Calculated properties

r2SCAN run on Ni2IrPdAl4 in R-3m finished: 3d-projected local density of states at the Fermi level per eV per nickel atom = 0.48, 5d-projected local density of states at the Fermi level per eV per iridium atom = 0.44, 4d-projected local density of states at the Fermi level per eV per palladium atom = 0.14, 3p-projected local density of states at the Fermi level per eV per aluminum atom = 0.18
r2SCAN run on Y4Zn3Sn in R-3m finished: 4d-projected local density of states at the Fermi level per eV per yttrium atom = 1.05, 3d-projected local density of states at the Fermi level per eV per zinc atom = 0.016, 5s-projected local density of states at the Fermi level per eV per tin atom = 0.028, 5p-projected local density of states at the Fermi level per eV per tin atom = 0.073